First-principles data

| crystal | space group | case | theory | remark | effective mass of electrons [m_0] |
|---|---|---|---|---|---|
| tetragonal Ba<sub>2</sub>AlNbO<sub>6</sub> | No. 123 | - | r²SCAN | doubtful | 0.45 |
| Na3LiSb2Nb2O12 | R3 | - | PBE | - | 0.53 |
| monoclinic MgCd<sub>2</sub>Zn<sub>3</sub>O<sub>6</sub> | No. 8 | - | PBEsol | - | 0.11 |
| MgZnSi2O6 | R3 | - | PBEsol | - | 0.38 |
| monoclinic Mg<sub>3</sub>ZnCd<sub>2</sub>Te<sub>6</sub> | No. 8 | - | PBEsol | - | 0.11 |
| tetragonal Ba<sub>3</sub>SrCa<sub>2</sub>Mo<sub>2</sub>O<sub>12</sub> | No. 115 | - | PBE | doubtful | 0.90 |
| monoclinic NaLiNb<sub>2</sub>Br<sub>12</sub> | No. 7 | - | PBE+D3(BJ) | doubtful | 2.01 |
| AlInSc3N5 | Imm2 | - | optB88-vdW | doubtful | 0.41 |
| rhombohedral Sb<sub>2</sub>Se<sub>3</sub> | No. 166 | 2D sheet, number of layers: 2 | PBE+D3(BJ) | doubtful: the gap is so narrow that the bands may be inverted | 0.11 |
| antiperovskite Na<sub>3</sub>OCl | - | - | r²SCAN | - | 0.38 |
| Ga2TeS | R3m | sheet, 1 layer | rev-vdW-DF2 | - | 0.19 |
| trigonal ZrMo<sub>2</sub>O<sub>8</sub> | No. 164 | - | PBE+D3(BJ) | - | 0.84 |
| YIn2N3 | Cmcm | - | PBE | - | 0.22 |
| Hf<sub>2</sub>SnO<sub>6</sub> | - | 2D sheet | PBE | - | 0.67 |
| BaSrHfTiO6 | I-4 | - | PBEsol | - | 0.66 |
| monoclinic SnSiGe<sub>4</sub>N<sub>8</sub> | No. 12 | - | r²SCAN+D3(BJ) | - | 0.22 |